Simulation summary

C_O + H near the interface of amorphous Al2O3 on amorphous InGaZn4O7, 1.9 Å into the amorphous InGaZn4O7 from interface 1 by r2SCAN (remark: one site in one model; one charge is only metastable; the passivant doesn't stay bonded at the defect; includes a wider rearrangement of the stack; an unsure charge correction; the same calculation in HSE06 missed its lab check) => transition level above valence band of amorphous InGaZn4O7 (+5/+4) 2.65 eV
carbon on the oxygen site near the interface of a-HfO2 on a-InGaZn4O7, 0.2 Å into the amorphous HfO2 from interface 1 by r2SCAN (remark: one site in one model; one charge is only metastable; includes a wider rearrangement of the stack; an unsure charge correction; its depth differs with its charge; the same calculation in HSE06 missed its lab check) => transition level above valence band of amorphous InGaZn4O7 (+6/+5) 2.15 eV, transition level above valence band of amorphous InGaZn4O7 (+6/+4) 1.35 eV